We ran GGA-PBEsol on a neutral missing Zr atom in Hf2ZrC2N [No. 156] (24-atom supercell at +2.4% (0001) epitaxial strain) and found that its N(E) within ~0.4 eV of E_F is 0.244 states/eV per atom.
We ran rVV10 on Sb substituting for Te in Ti2CTe2 [I4/mmm] (1 in 10) and found that its N(E) within ~0.4 eV of E_F is 0.731 states/eV per atom.
When S substituting for N (site 2 of 3) in Zr4TiN5 [R-3m] (6.67% S) is calculated with DFT-LDA, the N(E) within ~0.4 eV of E_F is 0.373 states/eV per atom.
We ran GGA-PBEsol on a neutral missing Rh atom (site 1 of 2) in Rh5PtB6 [No. 155] (supercell of 24 atoms) and found that its N(E) within ~0.4 eV of E_F is 0.305 states/eV per atom.